Calculations on MgGeAs2 (space group I-42d) (temperature: 100) with Boltzmann equation in the hybrid HSE06 yield a HSE06-BTE ⟨κ$_l$⟩ at 100 K of 63.83 W/(m·K), a smallest principal value of the HSE06 BTE lattice thermal conductivity tensor at 100 K of 60.98 W/(m·K), an anisotropy factor κ$_{lat}$(max)/κ$_{lat}$(min) at T = 100 K from the BTE with the HSE06 hybrid functional of 1.14 and a phonon ⟨Γ/ω⟩ at 100 K (HSE06, BTE) of 0.14 %.